r2SCAN meta-GGA predicts that tetragonal SnCoTh (P4/nmm) has a cell volume per atom of 23.4 A^3/atom.

r2SCAN meta-GGA gives pyrite-type SiN2 a cell volume per atom of 7.3 A^3/atom.